Simulation summary

Formula & System & Method & Remark & Nearest-neighbour distance from the molecule's Ga to inhibitor C [Å] & Precursor Ga height above the top non-hydrogen atom of the undisturbed layer [Å] & q_Bader of the adsorbed molecule [e] \\
\hline
bare TiN(100) & GaCl3 adsorbed on a full inhibitor layer of aniline (bound by aniline → C6H6N* + ½ H2; 4.5 per nm²), 1.78 nm² cell & r2SCAN+rVV10 & its electronic state is in doubt & 2.17 & 1.7 & -0.27 \\